First-principles data

| formula | method | CIELAB a* − b* |
|---|---|---|
| CaF2-type CoSi₂ | r2SCAN meta-GGA | 15.5 |